Simulation summary

Formula  Space group  System  Functional  Remark  Result
In2GaAlP4  P3m1  at 8 GPa  HSE06 hybrid DFT  -  (V − V$_{0}$)/V$_{0}$ -8.264 %
TiCu2Al  Fm-3m  +3% uniaxial strain along [110], other dimensions held  GGA-PBEsol  -  min. optical phonon freq. at Γ (imag. as negative) 122.5 1/cm
orthorhombic Rb$_{2}$Li$_{2}$CaZnSe$_{4}$  C222, #21  strained +1.12% in shear between [010] and [001]  PBEsol+D3(BJ)  -  elastic strain energy 0.106 meV atom⁻¹; τ$_{shear}$ 0.124 GPa
trigonal BaCd$_{2}$O$_{3}$  P-3m1, #164  -  PBEsol+SOC  -  m$_{e}$* 0.23 m_0
trigonal InSiTe$_{3}$  P-31m, #162  -  rVV10  without LO-TO splitting  highest optical phonon frequency at Γ 455 1/cm
NaLiHfF6  P312  -  r2SCAN meta-GGA  doubtful  directionally averaged hole effective mass (harmonic mean) 2.389 m_0
Rb2KTlI4  P2/m  -1.2% uniaxial strain along [100]  GGA-PBEsol  without LO-TO splitting  highest optical phonon frequency at Γ 108 1/cm
AgCuZnSiTe4  I-4  -  HSE03+SOC  -  calculated minimum direct band gap 0.594 eV; directionally averaged hole effective mass (harmonic mean) 0.163 m_0; shear modulus (VRH average) 20.92 GPa; Hill Young's modulus E$_{H}$ 54.75 GPa; second-order elastic constant C$_{11}$ 66.11 GPa; second-order elastic constant C$_{12}$ 38.48 GPa